DFT results

* triclinic ordered Rb₀.₂₅K₀.₇₅Cl₂ (space group P1, no. 1): HSEsol (remark: doubtful: it includes the strain energy of another functional's geometry) ΔH$_{mix}$ relative to KCl$_{2}$ (C2/m) and RbCl$_{2}$ (C2/m) 2.926 meV atom⁻¹
* Rb$_{3}$KCl$_{8}$ (space group P1): DFT (PBEsol) ΔH$_{mix}$ relative to KCl$_{2}$ (C2/m) and RbCl$_{2}$ (C2/m) 2.295 meV atom⁻¹